Computed values

2H-MoTe2 (P63/mmc) with Ta on 4.17% of the Mo sites (5.4×10²⁰ cm⁻³) (bulk layered crystal, periodic array of neutral dopants, at the undoped r2SCAN+rVV10 lattice, no spin-orbit coupling) was studied in LAK on r2SCAN+rVV10 geometries (remark: not checked against measurements; the sampled k-points may miss some valleys), where its E$_{VBM}$ − E$_{F}$ of the pure host at equal hole concentration with a homogeneous compensating background charge equals 0.121 eV.
bulk GaP (F-43m) in which 3.12% of the phosphorus sites are occupied by carbon (impurity density 7.7×10²⁰ cm⁻³) (periodic array of neutral dopants, at the undoped r2SCAN lattice, no spin-orbit coupling) was studied in HSE06 on r2SCAN geometries (remark: not checked against measurements), where its rigid-band Fermi energy measured downward from the valence band edge of the dopant-free host at matched hole density equals 0.219 eV and its rigid-band DOS at E$_{F}$ of the host at the same p-type carrier concentration equals 5.4e+21 per eV per cm³.